Calculated properties

| Formula | Symmetry | Case | Theory | Remark | Result |
|---|---|---|---|---|---|
| MgAl2(100) slab | Cmcm | 8.3 Å thick | LDA | doubtful | density of states within about 0.2 eV of the Fermi energy 0.363 states/eV per atom |
| hcp Pd | P63/mmc | - | revPBE | - | density of states within about 0.2 eV of the Fermi energy 2.284 states/eV per atom; mean Fermi speed 2.322 10⁵ m/s |
| NbCrGe(10-10) slab | P-62m | 5.8 Å thick | GGA-PBEsol | doubtful | density of states within about 0.2 eV of the Fermi energy 0.963 states/eV per atom |
| TiVGe2Si2 | C2 | - | revPBE | - | density of states within about 0.2 eV of the Fermi energy 0.354 states/eV per atom |